Q: What does harmonic transition-state theory on optB88-vdW//rev-vdW-DF2 give for the reaction SiH2I* → SiHI* + H* on Si-terminated NbSi2(10-12) (remark: the same calculation in rev-vdW-DF2 missed its lab check on barriers; further bonds break past the saddle)?
A: The log10 of the reverse rate constant in s⁻¹ at 300 °C, per site at unit coverages is 9.5.

Task: estimate the harmonic transition-state theory on optB88-vdW//rev-vdW-DF2 result for the formation of ring-opened BBB* from cyclo[BBB]* on iridium (111) (remark: the same calculation in rev-vdW-DF2 missed its lab check on barriers; no saddle, as the path falls straight to the products; a reactant or product has no intact minimum).
Answer: log10(k_rev/s⁻¹) at 300 °C 3.2

Q: What does harmonic transition-state theory on rev-vdW-DF2 give for the surface reaction H₂O* + I* → HI* + OH* on the Si-terminated TaSi₂(10-12) surface (remark: this method missed its lab check on barriers)?
A: The log10 of the reverse rate constant in s⁻¹ at 300 °C, per site at unit coverages is 10.6.

Q: What does harmonic transition-state theory on optB88-vdW//rev-vdW-DF2 give for the reaction O3* → O2* + O* on Ru(0001) precovered with 9.8 O per nm² (1.02 nm² cell) (remark: the same calculation in rev-vdW-DF2 missed its lab check on clean surfaces' barriers; no saddle was found on the path)?
A: The log10 of the reverse rate constant in s⁻¹ at 300 °C, per site at unit coverages is -5.1 and the log10(reaction probability per collision from the gas) at 300 °C, site blocking by the layer ignored is 0.0.

Task: estimate the harmonic transition-state theory on RPBE//rev-vdW-DF2 result for the reaction Mo(NH2)(OH)* + H* → Mo(NH2)* + H2O* on Mo/N-terminated β-Mo2N(001) (remark: a much lower path may exist).
Answer: log10 of the reverse rate constant in s⁻¹ at 300 °C, per site at unit coverages 7.4

Q: What does harmonic transition-state theory on optB88-vdW//rev-vdW-DF2 give for Si₂H₆* → SiH₃SiH₂* + H* on Mo(110) already carrying 10.7 × 10¹⁴ F adatoms/cm² (supercell area of 1.12 nm²) (remark: the same calculation in rev-vdW-DF2 missed its lab check on clean surfaces' barriers; the layer rearranges into a higher form than its reference, and a lower one may exist; the layer has a lower arrangement that the search missed)?
A: The log10 of the reverse rate constant in s⁻¹ at 300 °C, per site at unit coverages is -4.0.

Q: What does harmonic transition-state theory on r2SCAN+rVV10//rev-vdW-DF2 give for the reaction H2O* + Cl* → HCl* + OH* on Si-terminated tetragonal WSi2(112) (remark: the same calculation in rev-vdW-DF2 missed its lab check on barriers)?
A: The log10 of the reverse rate constant in s⁻¹ at 300 °C, per site at unit coverages is 12.2.

Task: estimate the harmonic transition-state theory on r2SCAN+rVV10//rev-vdW-DF2 result for the reaction cyclo[CH(SiI2)CHCHCHCH]* → (Cp)* + SiI2* on Si-terminated tetragonal MoSi2(112) (remark: the same calculation in rev-vdW-DF2 missed its lab check on barriers; the surface itself rearranges; a pose with a barely broken bond is lower).
Answer: log10 of the reverse rate constant in s⁻¹ at 300 °C, per site at unit coverages 7.3